Calculated properties

Formula; Case; Method; Remark; Result
single gas-phase pair of neutral Ag and Au atoms; lowest electronic state found, relative to the separate atoms; scalar-relativistic MP2; not checked against measurements; "pair potential V(r) at r = 1.5 Å 32.68 eV; pair potential V(r) at r = 1.6 Å 20.19 eV; pair potential V(r) at r = 1.8 Å 6.388 eV; pair potential V(r) at r = 2 Å 0.556 eV; pair potential V(r) at r = 2.2 Å -1.673 eV; pair potential V(r) at r = 2.4 Å -2.314 eV"
single gas-phase pair of neutral Br and Rb atoms; lowest electronic state found, relative to the separate atoms; scalar-relativistic MP2; not checked against measurements; "pair potential V(r) at r = 0.6 Å 1138.6 eV; pair potential V(r) at r = 0.7 Å 650.5 eV; pair potential V(r) at r = 0.8 Å 401.8 eV; pair potential V(r) at r = 0.9 Å 262.7 eV; pair potential V(r) at r = 1 Å 177.2 eV; pair potential V(r) at r = 1.1 Å 120.7 eV"
single gas-phase pair of neutral B and Pt atoms; lowest electronic state found, relative to the separate atoms; scalar-relativistic PBE0; "not checked against measurements; lacks spin-orbit coupling, which matters here"; "pair potential V(r) at r = 0.8 Å 116.4 eV; pair potential V(r) at r = 0.9 Å 66.02 eV; pair potential V(r) at r = 1 Å 36.59 eV; pair potential V(r) at r = 1.1 Å 19.10 eV; pair potential V(r) at r = 1.2 Å 8.533 eV; pair potential V(r) at r = 1.3 Å 2.111 eV"
single gas-phase pair of neutral Ti and Zn atoms; lowest electronic state found, relative to the separate atoms; scalar-relativistic CCSD(T); not checked against measurements; "pair potential V(r) at r = 1.8 Å 4.296 eV; pair potential V(r) at r = 2 Å 2.143 eV; pair potential V(r) at r = 2.2 Å 1.097 eV; pair potential V(r) at r = 2.4 Å 0.645 eV"
single gas-phase pair of neutral Ge and Tc atoms; lowest electronic state found, relative to the separate atoms; scalar-relativistic r²SCAN; not checked against measurements; "pair potential V(r) at r = 0.7 Å 626.4 eV; pair potential V(r) at r = 0.8 Å 377.1 eV; pair potential V(r) at r = 0.9 Å 236.3 eV"
single gas-phase pair of neutral N and Na atoms; lowest electronic state found, relative to the separate atoms; scalar-relativistic r²SCAN; not checked against measurements; "pair potential V(r) at r = 1.3 Å 6.913 eV; pair potential V(r) at r = 1.4 Å 4.586 eV; pair potential V(r) at r = 1.5 Å 2.526 eV; pair potential V(r) at r = 1.6 Å 1.164 eV; pair potential V(r) at r = 1.8 Å -0.225 eV; pair potential V(r) at r = 2 Å -0.873 eV"
single gas-phase pair of neutral O and Na atoms; lowest electronic state found, relative to the separate atoms; scalar-relativistic Hartree-Fock; not checked against measurements; "pair potential V(r) at r = 1.3 Å 6.244 eV; pair potential V(r) at r = 1.4 Å 3.339 eV; pair potential V(r) at r = 1.5 Å 1.519 eV; pair potential V(r) at r = 1.6 Å 0.419 eV"
single gas-phase pair of neutral B and Cs atoms; lowest electronic state found, relative to the separate atoms; scalar-relativistic CCSD(T); "not checked against measurements; the basis may hold a barely bound electron too tightly"; "pair potential V(r) at r = 0.15 Å 9036.9 eV; pair potential V(r) at r = 0.45 Å 822.3 eV"
single gas-phase pair of neutral Pb and Bi atoms; lowest electronic state found, relative to the separate atoms; scalar-relativistic r²SCAN; "not checked against measurements; lacks spin-orbit coupling, which matters here"; "pair potential V(r) at r = 2 Å 4.717 eV; pair potential V(r) at r = 2.2 Å 0.558 eV; pair potential V(r) at r = 2.4 Å -1.135 eV; pair potential V(r) at r = 2.6 Å -1.839 eV"
single gas-phase pair of neutral Xe and La atoms; lowest electronic state found, relative to the separate atoms; scalar-relativistic MP2; not checked against measurements; "pair potential V(r) at r = 1.8 Å 25.14 eV; pair potential V(r) at r = 2 Å 12.94 eV; pair potential V(r) at r = 2.2 Å 6.751 eV; pair potential V(r) at r = 2.4 Å 3.519 eV; pair potential V(r) at r = 2.6 Å 1.746 eV; pair potential V(r) at r = 2.8 Å 0.857 eV"
single gas-phase pair of neutral Te and Pt atoms; lowest electronic state found, relative to the separate atoms; scalar-relativistic ωB97M-V; not checked against measurements; "pair potential V(r) at r = 0.4 Å 8699.6 eV; pair potential V(r) at r = 0.45 Å 6058.7 eV; pair potential V(r) at r = 0.5 Å 4371.0 eV; pair potential V(r) at r = 0.6 Å 2443.0 eV; pair potential V(r) at r = 0.7 Å 1410.2 eV; pair potential V(r) at r = 0.8 Å 836.9 eV"
an isolated pair of neutral H and K atoms; lowest electronic state found, relative to the separate atoms; scalar-relativistic ωB97M-V; not checked against measurements; "pair potential V(r) at r = 1.2 Å 3.747 eV; pair potential V(r) at r = 1.3 Å 2.207 eV; pair potential V(r) at r = 1.4 Å 1.019 eV; pair potential V(r) at r = 1.5 Å 0.111 eV; pair potential V(r) at r = 1.6 Å -0.573 eV; pair potential V(r) at r = 1.8 Å -1.437 eV"
single gas-phase pair of neutral Na and Re atoms; lowest electronic state found, relative to the separate atoms; scalar-relativistic MP2; "not checked against measurements; lacks spin-orbit coupling, which matters here"; "pair potential V(r) at r = 1.5 Å 13.17 eV; pair potential V(r) at r = 1.6 Å 9.429 eV; pair potential V(r) at r = 1.8 Å 5.115 eV; pair potential V(r) at r = 2 Å 2.892 eV; pair potential V(r) at r = 2.6 Å 0.285 eV"
an isolated pair of neutral Ge and Rb atoms; lowest electronic state found, relative to the separate atoms; scalar-relativistic ωB97M-V; not checked against measurements; "pair potential V(r) at r = 1.3 Å 45.45 eV; pair potential V(r) at r = 1.4 Å 31.16 eV; pair potential V(r) at r = 1.5 Å 21.47 eV; pair potential V(r) at r = 1.6 Å 14.88 eV; pair potential V(r) at r = 1.8 Å 7.214 eV; pair potential V(r) at r = 2 Å 3.433 eV"
single gas-phase pair of neutral He and Pt atoms; lowest electronic state found, relative to the separate atoms; scalar-relativistic r²SCAN; "not checked against measurements; lacks spin-orbit coupling, which matters here"; "pair potential V(r) at r = 2 Å 0.284 eV; pair potential V(r) at r = 2.2 Å 0.165 eV; pair potential V(r) at r = 2.4 Å 0.101 eV; pair potential V(r) at r = 2.6 Å 0.064 eV"
single gas-phase pair of neutral V and Y atoms; lowest electronic state found, relative to the separate atoms; scalar-relativistic ωB97M-V; not checked against measurements; "pair potential V(r) at r = 2 Å 0.141 eV; pair potential V(r) at r = 2.2 Å -0.311 eV"